With LDA, we obtain for the NaMo3S3(0001) surface (space group P63/m) (6.6 Å film) an electron work function of 4.50 eV.
Calculations on the PdNi2(11-20) surface (space group P-3m1) (5.3 Å film) with vdW-DF-cx (remark: doubtful: it includes the strain energy of another functional's geometry) yield a surface formation energy of 2.56 J m⁻².
With GGA-PBEsol, we obtain for the TaWMo(010) surface (space group Fmm2) (9.2 Å film) (remark: doubtful: it includes the strain energy of another functional's geometry) a surface formation energy of 3.12 J m⁻².
Calculations on the TiWGe(10-10) surface (space group P-62m) (18.2 Å film) with r²SCAN yield an electronic DOS in a window of about ±0.2 eV centered on the Fermi energy of 0.691 states/eV per atom.